a single Ir adatom on fcc Co(100) by RPBE => distance to the nearest Co atom (at its lowest site) 2.42 Å, height above the clean surface's outermost atom (at its lowest site) 1.65 Å, Bader charge (at its lowest site) -0.56 e, magnitude of its Hirshfeld spin moment (at its lowest site) 1.37 μB
bare Ge(100), with buckled dimers (p(2×2)), Si atom (in C3H9Si; bonded to 3 C, and to Ge of the surface) of the adsorbed product of the step SiMe3(NMe2) → SiMe3* + NMe2*, coverage 0.78 per nm² by PBEsol ΔSCF on r²SCAN+rVV10 geometries (remark: not checked against measurements; the product may have lower forms) => core-level Si 2p3/2 binding-energy shift (relative to Si bonded to N and 3 C in gaseous SiMe3(NMe2)) -1.14 eV
antipolar Pbca phase of Hf$_{0.25}$Zr$_{0.75}$O$_{2}$ with uncompensated oxygen vacancies at 6.25% of the oxygen sites, fully relaxed, single Zr$_{24}$Hf$_{8}$O$_{60}$ SQS by HSE06 on r²SCAN+rVV10 geometries (remark: not checked against measurements) => calculated band gap (counting any defect levels) 2.10 eV
gallium nitride, N–Sn defect pair ($\mathrm{N_{i}}$–$\mathrm{Sn_{Ga}}$), charge 0, atom: Ga with 5 N at 1.94 to 2.00 Å, 2.0 Å from the defect by PBEsol ΔSCF on r²SCAN geometries (remark: such values missed their lab check, which had only other elements) => core-level Ga 2p binding-energy shift (relative to the perfect crystal) -0.33 eV
amorphous InGaZnO4 of low density (5.24 g/cm³), Ga atom (bonded to 5 O at 1.86 to 2.09 Å), defect-free, quenched sample 3 by LAK on r²SCAN geometries (remark: such values missed their lab check; a learned potential made the glass) => quadrupole coupling C_Q of ⁷¹Ga -10.3 MHz
monoclinic zirconium dioxide (P2$_{1}$/c), In-on-Zr substitution (InZr), spin-polarized, total moment 2 μB at charge state +1 and 1 μB at charge state 0 by HISS (remark: the same atoms are lower as another defect; the host also self-traps holes; such values missed their lab check) => vertical photoionization energy (hole release from charge +1) 2.34 eV
bare TiN(100), inhibitor layer of butanal (bound by butanal → C4H7O* + ½ H2), 1.78 nm² cell by RPBE//r²SCAN+rVV10 (remark: r2SCAN+rVV10 missed its lab check on layers' densities and losses; its electronic state is in doubt) => reaction energy per added molecule (from 5.6 to 6.2 per nm²) 0.86 eV
the gas-phase oxidative addition Co(CO)3 + H2O → CoH(OH)(CO)3 by transition-state theory with Eckart tunneling on r²SCAN-D4//ωB97X-D3(BJ) (remark: the same calculation in ωB97M-V missed its lab check on rates; may be far slower at low pressure) => log10 of the rate constant in cm³ molecule⁻¹ s⁻¹ (100 °C, high-pressure limit) -22.4, log10 of the rate constant in cm³ molecule⁻¹ s⁻¹ (200 °C, high-pressure limit) -20.3, log10 of the rate constant in cm³ molecule⁻¹ s⁻¹ (300 °C, high-pressure limit) -18.8, log10 of the rate constant in cm³ molecule⁻¹ s⁻¹ (400 °C, high-pressure limit) -17.8